DFT results

PrRuSn (space group Pnma, #62) by r²SCAN → elastic constant (C11) 137 GPa, elastic constant (C12) 69.8 GPa, elastic constant (C13) 85.0 GPa, elastic constant (C22) 178 GPa, elastic constant (C23) 70.3 GPa, elastic constant (C33) 141 GPa
Fe7V6 (space group R-3m, #166) by r²SCAN → electrons per atom (filled shells, V 3d) 3.9, band centre from the Fermi level (filled shells, V 3d) -1.93 eV, electrons per atom (filled shells, Fe 3d) 6.8, band centre from the Fermi level (filled shells, Fe 3d) -2.69 eV
LaNiSb (space group P6_3/mmc, #194) by HSE → computed band gap with spin-orbit coupling 0.00 eV
Sr3Zn4 (space group Cmcm, #63) by r²SCAN → resistivity times mean free path along worst axis 61.7 ×10⁻¹⁶ Ω m²
F6PdRa (space group R-3m, #166) by r²SCAN → electron density of states mass 10 m_e, effective density of conduction states at 300 K 8.1e+20 per cm³, distance to the next conduction band 0.00 eV, hole mass 6.9 m_e, hole density of states mass 13 m_e, effective density of valence states at 300 K 1.2e+21 per cm³
Al14Mg13 (space group Im-3m, #229) by r²SCAN → mean Bader charge (Mg) 1.41 e, mean Bader charge (Al) -0.93 e
NiGa(BO3)2 (space group P-1) by HSE → computed least direct gap 2.17 eV
Cu6Zn6Zr (space group Immm, #71) by r²SCAN → elastic constant (C44) 33.6 GPa, elastic constant (C55) 47.7 GPa, elastic constant (C66) 35.3 GPa
InMg5Pt (space group P4/mmm, #123) by r²SCAN → states at the Fermi level per eV per atom of its element (Pt 5d) 0.10, states at the Fermi level per eV per atom of its element (In 5s) 0.047, states at the Fermi level per eV per atom of its element (In 5p) 0.83
Cl4LiPbTl (space group P2_1/m, #11) by r2SCAN+rVV10 shifted to the HSE06 gap → refractive index at 589 nm (along b) 2.03, refractive index at 589 nm (nearly perpendicular to the bc plane) 2.06, refractive index at 589 nm (at 4° from c) 2.13
CdEr2Ge2 (space group P4/mbm, #127) by r²SCAN → absorption of a small sphere in water (400 to 700 nm) 11 μm²/μm³, absorption of a small sphere in water (700 to 1350 nm) 5.0 μm²/μm³
BiCu6Se6 (space group Pnma, #62) by r²SCAN → states at the Fermi level 0.29 per eV per atom